CuNiZr₄ [Cmmm]; r²SCAN; computed bandgap: 0.00 eV
ordered Hg₀.₆Zn₀.₄Se [R3m]; r2SCANh; computed bandgap: 0.36 eV
K₂TeBr₄I₂ [I4/m], ε_biax = +3% in the (001) plane, all other strains zero; TPSSh; computed bandgap: 2.46 eV
Al₂InPAs₂ [I4̄m2]; DSH; computed bandgap: 2.10 eV
AgCs₅Cl₄ [I4/mmm], +1.6% strain along [001], no Poisson relaxation; LMBJ; computed bandgap: 1.65 eV
Zn₃Ta [P4/mmm]; r²SCAN; computed bandgap: 0.00 eV
SnSi2 [I-4m2]; HSE; computed bandgap: 0.82 eV
ZrSiC₂ [P6₃mc]; r2SCAN+rVV10; computed bandgap: 0.98 eV